Simulation summary

## a-Ta₂O₅–Bi₂O₃ (78 mol% Ta₂O₅, 22 mol% Bi₂O₃)
r²SCAN with HSE06's shift results
remark: a learned potential made the glass
theoretical Tauc gap: 4.34 eV
refractive index at 633 nm: 2.168

## amorphous As41S36Se23
r²SCAN with HSE06's shift results
remark: a learned potential made the glass; this method failed a lab check: Tauc gap, between like materials
theoretical Tauc gap: 1.78 eV

## amorphous Ge12Sn5S45Te38
r²SCAN with HSE06's shift results
remark: a learned potential made the glass; this method failed a lab check: Tauc gap, between like materials
theoretical Tauc gap: 1.03 eV

## amorphous Hf64Lu36 oxynitride with 50% N
r²SCAN with HSE06's shift results
remark: a learned potential made the glass
theoretical Tauc gap: 3.28 eV
refractive index at 633 nm: 2.408

## a-Si₀.₇₉B₀.₂₁O₁.₃₈N₀.₃₄
r²SCAN with HSE06's shift results
remark: a learned potential made the glass
theoretical Tauc gap: 5.73 eV
refractive index at 633 nm: 1.557

## a-(ZnO)₀.₅(GeO₂)₀.₂₅(WO₃)₀.₂(MgO)₀.₀₅
r²SCAN with HSE06's shift results
remark: a learned potential made the glass
theoretical Tauc gap: 4.17 eV
refractive index at 633 nm: 1.853

## a-(SiO₂)₀.₆₆₇(Ta₂O₅)₀.₃₃₃
r²SCAN with HSE06's shift results
remark: a learned potential made the glass
theoretical Tauc gap: 5.07 eV
refractive index at 633 nm: 1.780

## a-(HfO₂)₀.₇₂₃(Y₂O₃)₀.₂₀₅(SiO₂)₀.₀₇₂
r²SCAN with HSE06's shift results
remark: a learned potential made the glass
theoretical Tauc gap: 5.55 eV
refractive index at 633 nm: 2.043